Sc2CoIr3Si4 (P-4m2); r²SCAN; 400–700 nm absorption cross section per volume of a sphere in water in the small-particle limit: 17 μm²/μm³; 700–1350 nm absorption cross section per volume of a sphere in water in the small-particle limit: 5.5 μm²/μm³
Ba4CoI2O12 (R-3m, rhombohedral); r²SCAN; atomic volume: 14.1 Å³ per atom